* Be2AlAsSe2 in Pmn21, #31: r2SCAN+rVV10 net magnetic moment μ 0.00 μB per atom
* CdI in P-3m1, #164: optB86b-vdW net magnetic moment μ 0.00 μB per atom
* CaNiC in P4/mmm, #123: r2SCAN meta-GGA (remark: the magnetic order is undecided) net magnetic moment μ 0.00 μB per atom
* VSb in Cmcm: r2SCAN meta-GGA net magnetic moment μ 0.00 μB per atom
* Li2Si6O13 in Aem2: r2SCAN+rVV10 net magnetic moment μ 0.00 μB per atom
* H3AsO3 (arsenous acid) in R3, #146: r2SCAN+rVV10 net magnetic moment μ 0.00 μB per atom
* Li12Cd3Al3Sn2 in R3m: r2SCAN meta-GGA net magnetic moment μ 0.00 μB per atom
* 1T-titanium disulfide: optB86b-vdW net magnetic moment μ 0.00 μB per atom
* Cs2TlAsI6 in C2/m: r2SCAN+rVV10 net magnetic moment μ 0.00 μB per atom
* Be2ZnAs2 in P-3m1, #164: r2SCAN meta-GGA net magnetic moment μ 0.00 μB per atom
* LiThCd2 in Fm-3m, #225: GGA-PBEsol net magnetic moment μ 0.00 μB per atom
* LiC2O2 in I-4, #82: r2SCAN meta-GGA net magnetic moment μ 0.00 μB per atom
* MgAl2Ge2 in P-3m1, #164: GGA-PBEsol net magnetic moment μ 0.00 μB per atom
* Rb2AgVS4 in Fddd, #70: r2SCAN+rVV10 net magnetic moment μ 0.00 μB per atom
* SbO(OH) in Cmc21, #36: r2SCAN+D4 net magnetic moment μ 0.00 μB per atom
* PbBiO2I (lead bismuth oxyiodide) in I4mm, #107: r2SCAN+rVV10 net magnetic moment μ 0.00 μB per atom
* NbCoSi in Pnma: r2SCAN meta-GGA net magnetic moment μ 0.00 μB per atom
* Ba2AlGeF2 in P63/mmc, #194: r2SCAN+rVV10 net magnetic moment μ 0.00 μB per atom
* Ba2BiN in Cmcm, #63: r2SCAN+rVV10 net magnetic moment μ 0.00 μB per atom
* NaInS2 in R-3m, #166: HSE06+D3 net magnetic moment μ 0.00 μB per atom
* Zr2NCl2 in P-3m1, #164: r2SCAN meta-GGA net magnetic moment μ 0.00 μB per atom
* Rb2SnBr2Cl2 in I4/mmm, #139: r2SCAN+rVV10 net magnetic moment μ 0.00 μB per atom
* LiCdInS2 in P3m1: GGA-PBEsol net magnetic moment μ 0.00 μB per atom
* PdAl2 in Fm-3m, #225: r2SCAN meta-GGA net magnetic moment μ 0.00 μB per atom